First-principles data

formula, symmetry, functional, compression modulus [GPa]
trigonal La2AgIn3, "P3m1, #156", PET-OMAD-S (machine-learned potential), 56
monoclinic RuBiSe, "P21/c, #14", GGA-PBEsol, 123